crystal	case	method	N↑ − N↓ in the atom's Voronoi cell [electrons]
Si	interstitial manganese atom (Mnᵢ), charge +1, spin 2, about C3v symmetry, nucleus: Mn with 10 Si at 2.40 to 2.78 Å, part of the defect and with the most spin	DD-PBE0 on HSE06 geometries	3.430